Calculated properties

Formula  Symmetry  System  Theory  Remark  Result
tetragonal SrTiO<sub>3</sub>  I4/mcm, tetragonal  technetium incorporated on the titanium sublattice (Tc<sub>Ti</sub>), total magnetization (μB): 2 for q = +1, 3 for q = 0  HSE  depends on the cell's size; may include a distortion of the host itself; such energies were too low in their lab check  photon energy of vertical emission on electron capture at charge +1, if radiative 0.75 eV; vertical photoionization energy for electron emission from charge state 0 2.65 eV; photon energy of vertical emission on hole capture at charge 0, if radiative 0.70 eV; vertical photoionization energy for hole emission from charge state +1 2.60 eV
sinoite (Si<sub>2</sub>N<sub>2</sub>O)  -  nitrogen antisite on the oxygen site (N<sub>O</sub>), total magnetization (μB): 2 for q = +1, 1 for q = 0, metastable minimum for q = 0  DD-r2SCAN  such values missed their lab check  photon energy of vertical emission on electron capture at charge +1, if radiative 5.70 eV; vertical photoionization energy for electron emission from charge state 0 7.95 eV; photon energy of vertical emission on hole capture at charge 0, if radiative 0.10 eV; vertical photoionization energy for hole emission from charge state +1 2.34 eV
Cu<sub>2</sub>O  Pn-3m, cubic  nitrogen incorporated on the oxygen sublattice (N<sub>O</sub>), total magnetization (μB): 2 for q = +1, 1 for q = 0  HSE  such energies were too low in their lab check  photon energy of vertical emission on electron capture at charge +1, if radiative 1.95 eV; vertical photoionization energy for hole emission from charge state +1 0.09 eV
zircon (ZrSiO<sub>4</sub>)  -  nitrogen incorporated on the oxygen sublattice (N<sub>O</sub>), total magnetization (μB): 1 for q = +2, 0 for q = +1, metastable minimum for q = +2  HSE  one charge is never the lowest (negative U); the same atoms are lower as another defect; such energies were too low in their lab check  photon energy of vertical emission on electron capture at charge +2, if radiative 4.04 eV; vertical photoionization energy for hole emission from charge state +2 2.42 eV
diamond (C)  -  hydrogen–silicon complex (H<sub>i</sub>–Si<sub>C</sub>), total magnetization (μB): 0 for q = +1, 1 for q = 0, metastable minimum for q = +1  r²SCAN  the pair isn't bound at some charges; such energies were too low in their lab check  photon energy of vertical emission on electron capture at charge +1, if radiative 1.01 eV; vertical photoionization energy for electron emission from charge state 0 3.57 eV; photon energy of vertical emission on hole capture at charge 0, if radiative 0.79 eV; vertical photoionization energy for hole emission from charge state +1 3.35 eV
c-Si  -  platinum–aluminum complex (Pt<sub>Si</sub>–Al<sub>Si</sub>), total magnetization (μB): 0 for q = +1, 1 for q = 0  HISS  such values missed their lab check  photon energy of vertical emission on electron capture at charge +1, if radiative 0.83 eV; vertical photoionization energy for electron emission from charge state 0 1.17 eV; photon energy of vertical emission on hole capture at charge 0, if radiative 0.25 eV; vertical photoionization energy for hole emission from charge state +1 0.59 eV
cubic Y<sub>2</sub>O<sub>3</sub>  Ia-3, cubic  yttrium vacancy (V<sub>Y</sub>), Y site in a shell of 6 O, mean radius 2.28 Å, charge states 0 and -1 with net moments of 1 μB and 0 μB respectively  HISS  one charge is never the lowest (negative U); such values missed their lab check  photon energy of vertical emission on electron capture at charge 0, if radiative 2.16 eV; vertical photoionization energy for electron emission from charge state -1 5.55 eV
baddeleyite-type HfO<sub>2</sub>  -  lutetium–lutetium complex (Lu<sub>Hf</sub>–Lu<sub>Hf</sub>), total magnetization (μB): 1 for q = -1, 0 for q = -2, metastable minimum for q = -1  DD-r2SCAN  one charge is never the lowest (negative U); the pair isn't bound at some charges; such values missed their lab check  photon energy of vertical emission on electron capture at charge -1, if radiative 4.03 eV
MgO  Fm-3m  Cu on Mg's site, net spin 1 μB at charge 0 and 0 μB at charge -1  r²SCAN  such energies were too low in their lab check  photon energy of vertical emission on electron capture at charge 0, if radiative 1.28 eV; vertical photoionization energy for electron emission from charge state -1 3.87 eV; photon energy of vertical emission on hole capture at charge -1, if radiative 1.82 eV; vertical photoionization energy for hole emission from charge state 0 4.41 eV
3C-SiC  F-43m  interstitial C, net spin 1 μB at charge +1 and 2 μB at charge 0  HISS  a lower electronic state was found; the spin is unsure; such values missed their lab check  photon energy of vertical emission on electron capture at charge +1, if radiative 0.23 eV; vertical photoionization energy for electron emission from charge state 0 1.44 eV; photon energy of vertical emission on hole capture at charge 0, if radiative 1.31 eV; vertical photoionization energy for hole emission from charge state +1 2.53 eV
wurtzite AlN  P63mc  Sc on Al's site next to a vacancy of Al, net spin 1 μB at charge -2 and 0 μB at charge -3, in a metastable form at charge -2  r²SCAN  such energies were too low in their lab check  photon energy of vertical emission on electron capture at charge -2, if radiative 1.92 eV; vertical photoionization energy for electron emission from charge state -3 3.16 eV; photon energy of vertical emission on hole capture at charge -3, if radiative 1.74 eV; vertical photoionization energy for hole emission from charge state -2 2.99 eV
bixbyite In2O3  Ia-3  N on O's site next to a vacancy of O, net spin 1 μB at charge +2 and 0 μB at charge +1, in a metastable form at charge +1  DD-r2SCAN  one charge is never the lowest (negative U); the host also self-traps holes; such values missed their lab check  photon energy of vertical emission on hole capture at charge +1, if radiative 0.77 eV; vertical photoionization energy for hole emission from charge state +2 2.90 eV
zinc-blende GaAs  F-43m, cubic  ruthenium at an interstitial site (Ru<sub>i</sub>), total magnetization (μB): 1 for q = +1, 2 for q = 0  HSE  such energies were too low in their lab check  photon energy of vertical emission on electron capture at charge +1, if radiative 0.59 eV; vertical photoionization energy for electron emission from charge state 0 0.94 eV; photon energy of vertical emission on hole capture at charge 0, if radiative 0.41 eV; vertical photoionization energy for hole emission from charge state +1 0.76 eV
HfZrO4  Pc  Ta on Hf's site next to interstitial H, net spin 1 μB at charge -1 and 0 μB at charge -2, in a metastable form at charge -1  r²SCAN  the host also self-traps holes; such energies were too low in their lab check  photon energy of vertical emission on hole capture at charge -2, if radiative 2.82 eV
zincite (ZnO)  -  vacancy–copper complex (V<sub>Zn</sub>–Cu<sub>Zn</sub>), total magnetization (μB): 4 for q = +1, 3 for q = 0  HISS  the spin is unsure; such values missed their lab check  photon energy of vertical emission on electron capture at charge +1, if radiative 1.51 eV; vertical photoionization energy for hole emission from charge state +1 1.96 eV
anatase TiO<sub>2</sub>  -  manganese incorporated on the titanium sublattice (Mn<sub>Ti</sub>), total magnetization (μB): 2 for q = +1, 3 for q = 0  r²SCAN  the same atoms are lower as another defect; the spin is unsure; may be a broken-symmetry spin state; such energies were too low in their lab check  photon energy of vertical emission on electron capture at charge +1, if radiative 1.46 eV
zinc-blende GaP  -  rhodium incorporated on the gallium sublattice (Rh<sub>Ga</sub>), total magnetization (μB): 0 for q = +2, 1 for q = +1  HSE  such energies were too low in their lab check  photon energy of vertical emission on electron capture at charge +2, if radiative 1.99 eV; vertical photoionization energy for hole emission from charge state +2 0.27 eV
rutile SnO2  P42/mnm  Cd on Sn's site, net spin 1 μB at charge -1 and 0 μB at charge -2  DD-r2SCAN  such values missed their lab check  photon energy of vertical emission on electron capture at charge -1, if radiative 1.57 eV; vertical photoionization energy for electron emission from charge state -2 2.90 eV; photon energy of vertical emission on hole capture at charge -2, if radiative 1.08 eV; vertical photoionization energy for hole emission from charge state -1 2.42 eV
β-Si3N4  P63/m  Si on N's site next to interstitial H, on the N site with 3 Si neighbours at a mean 1.74 Å, net spin 1 μB at charge -1 and 0 μB at charge -2, in a metastable form at charge -1  HSE  one charge is never the lowest (negative U); the pair isn't bound at some charges; such energies were too low in their lab check  photon energy of vertical emission on electron capture at charge -1, if radiative 0.98 eV; vertical photoionization energy for electron emission from charge state -2 3.46 eV; photon energy of vertical emission on hole capture at charge -2, if radiative 2.31 eV; vertical photoionization energy for hole emission from charge state -1 4.78 eV
zinc-blende InP  -  germanium incorporated on the phosphorus sublattice (Ge<sub>P</sub>), total magnetization (μB): 1 for q = 0, 0 for q = -1  DD-r2SCAN  such values missed their lab check  photon energy of vertical emission on electron capture at charge 0, if radiative 0.97 eV; vertical photoionization energy for hole emission from charge state 0 0.51 eV
cubic boron nitride  F-43m, #216  zinc incorporated on the boron sublattice, net spin 1 μB at charge 0 and 0 μB at charge -1  r²SCAN  such energies were too low in their lab check  photon energy of vertical emission on electron capture at charge 0, if radiative 4.09 eV; vertical photoionization energy for electron emission from charge state -1 4.64 eV; photon energy of vertical emission on hole capture at charge -1, if radiative 0.36 eV; vertical photoionization energy for hole emission from charge state 0 0.91 eV
α-Al2O3  R-3c  Be on Al's site, net spin 2 μB at charge +1 and 1 μB at charge 0  HISS  such values missed their lab check  photon energy of vertical emission on electron capture at charge +1, if radiative 6.48 eV; vertical photoionization energy for hole emission from charge state +1 2.97 eV
monoclinic ZrO<sub>2</sub>  -  selenium incorporated on the oxygen sublattice (Se<sub>O</sub>), 3-coordinate O site, mean O–Zr bond length 2.09 Å, spin-only moments 0 μB (charge +2) and 1 μB (charge +1), charge +2 in a higher-lying local minimum  r²SCAN  it has rearranged away from the named sites; one charge is never the lowest (negative U); such energies were too low in their lab check  photon energy of vertical emission on electron capture at charge +2, if radiative 0.44 eV; vertical photoionization energy for electron emission from charge state +1 4.04 eV
β-Ga<sub>2</sub>O<sub>3</sub>  C2/m, monoclinic  selenium incorporated on the oxygen sublattice (Se<sub>O</sub>), O site in a shell of 4 Ga, mean radius 2.01 Å, charge states +5 and +4 with net moments of 1 μB and 0 μB respectively  HISS  it has rearranged away from the named sites; one charge is never the lowest (negative U); an unsure charge correction; such values missed their lab check  photon energy of vertical emission on electron capture at charge +5, if radiative 2.75 eV